With PBEsol on HSE06 geometries, we obtain for Co on Hf's site in monoclinic HfO2 (P21/c) (charge +2, spin 3/2, about C1 symmetry, nucleus: O with 1 Co at 1.93 Å and 3 Hf at 2.22 to 2.67 Å, 1.93 Å from the atom with the most spin) (remark: a lower, rearranged state exists; the ground state is unsure; another electronic state than HSE06's) an isotropic ¹⁷O hyperfine coupling a of -5.96 MHz, an axial ¹⁷O hyperfine coupling b (A∥ = a + 2b) of -6.34 MHz, a quadrupole coupling eQVzz/h of ¹⁷O of -3.75 MHz and a net spin on the atom (in its Voronoi cell) of 0.200 electrons.

Calculations on a Hf vacancy in HZO (Pc) (polar orthorhombic phase, Hf and Zr in alternate (001) planes, charge -3, spin 1/2, about C1 symmetry, nucleus: O with 2 Zr at 2.15 to 2.31 Å, 2 Hf at 2.16 to 2.26 Å and 1 O at 2.20 Å, 2.2 Å from the atom with the most spin) with DD-PBE0 on HSE06 geometries (remark: this charge is never the stable one) yield an isotropic ¹⁷O hyperfine coupling a of -52.7 MHz, an axial ¹⁷O hyperfine coupling b (A∥ = a + 2b) of -30.5 MHz, a quadrupole coupling eQVzz/h of ¹⁷O of -2.45 MHz and a net spin on the atom (in its Voronoi cell) of 0.179 electrons.

Calculations on an O interstitial in quartz (silica) (P3221) (charge -1, spin 1/2, about C1 symmetry, nucleus: O with 2 Si at 1.59 to 1.62 Å, 4.45 Å from the atom with the most spin) with HSE yield an isotropic ¹⁷O hyperfine coupling a of -8.30 MHz, an axial ¹⁷O hyperfine coupling b (A∥ = a + 2b) of -2.23 MHz, a quadrupole coupling eQVzz/h of ¹⁷O of -5.92 MHz, a field-gradient asymmetry η of 0.04, a net spin on the atom (in its Voronoi cell) of 0.012 electrons and a net s spin on the atom (in its PAW sphere) of 0.001 electrons.

With HSE, we obtain for H in an interstitial position next to H in an interstitial position in rutile (titanium dioxide) (charge +1, spin 1/2, about C1 symmetry, nucleus: O with 3 Ti at 1.87 to 2.03 Å, 2.03 Å from the atom with the most spin) (remark: this charge is never the stable one) an isotropic ¹⁷O hyperfine coupling a of 6.12 MHz, an axial ¹⁷O hyperfine coupling b (A∥ = a + 2b) of -2.83 MHz, a net spin on the atom (in its Voronoi cell) of 0.015 electrons, a net s spin on the atom (in its PAW sphere) of -0.001 electrons and a net p spin on the atom (in its PAW sphere) of -0.008 electrons.

With r2SCAN on HSE06 geometries, we obtain for H in an interstitial position in theta-alumina (charge 0, spin 1/2, about Cs symmetry, nucleus: O with 3 Al at 1.77 to 1.87 Å, 2.21 Å from the atom with the most spin, mean of 2 alike) (remark: this charge is never the stable one; in a test radical the isotropic part was over 25% off the all-electron value) an isotropic ¹⁷O hyperfine coupling a of -40.8 MHz and an axial ¹⁷O hyperfine coupling b (A∥ = a + 2b) of -7.60 MHz.

Calculations on an O vacancy next to Mg substituting for Ga in beta-gallium oxide (charge 0, spin 1/2, on the O site with 3 Ga at a mean 1.91 Å and the Ga site with 6 O at a mean 2.00 Å, about C1 symmetry, nucleus: O with 3 Ga at 1.84 to 1.95 Å, 1.85 Å from the atom with the most spin) with HSE (remark: this charge is never the stable one) yield an isotropic ¹⁷O hyperfine coupling a of -50.9 MHz, an axial ¹⁷O hyperfine coupling b (A∥ = a + 2b) of -10.5 MHz, a quadrupole coupling eQVzz/h of ¹⁷O of 6.70 MHz, a field-gradient asymmetry η of 0.13, a net spin on the atom (in its Voronoi cell) of 0.064 electrons and a net s spin on the atom (in its PAW sphere) of 0.006 electrons.

With HSE, we obtain for an O vacancy next to N substituting for O in monoclinic zirconia (P21/c) (charge 0, spin 1/2, on the O site with 4 Zr at a mean 2.21 Å and the O site with 3 Zr at a mean 2.09 Å, about C1 symmetry, nucleus: O with 4 Zr at 2.17 to 2.29 Å, 6.12 Å from the atom with the most spin) an isotropic ¹⁷O hyperfine coupling a of -8.90 MHz, an axial ¹⁷O hyperfine coupling b (A∥ = a + 2b) of -0.97 MHz, a quadrupole coupling eQVzz/h of ¹⁷O of -0.90 MHz, a field-gradient asymmetry η of 0.48, a net spin on the atom (in its Voronoi cell) of 0.007 electrons and a net s spin on the atom (in its PAW sphere) of 0.001 electrons.

With r2SCAN on HSE06 geometries, we obtain for a Si vacancy next to a N vacancy in sinoite (disilicon dinitride oxide) (charge 0, spin 1/2, about C1 symmetry, nucleus: O with 2 Si at 1.62 to 1.63 Å, 2.67 Å from the atom with the most spin) (remark: in a test radical the isotropic part was over 25% off the all-electron value) an isotropic ¹⁷O hyperfine coupling a of -6.87 MHz and an axial ¹⁷O hyperfine coupling b (A∥ = a + 2b) of -7.43 MHz.

With r2SCAN on HSE06 geometries, we obtain for Zn on Ga's site next to Zn on Ga's site in InGaZnO4 (P2/m) (Ga and Zn ordered in rows, charge +1, spin 3/2, about Cs symmetry, nucleus: O with 2 Ga at 1.91 to 2.15 Å and 2 Zn at 1.98 to 2.01 Å, 4.32 Å from the atom with the most spin, mean of 2 alike) (remark: in a test radical the isotropic part was over 25% off the all-electron value) an isotropic ¹⁷O hyperfine coupling a of -3.06 MHz and an axial ¹⁷O hyperfine coupling b (A∥ = a + 2b) of -3.57 MHz.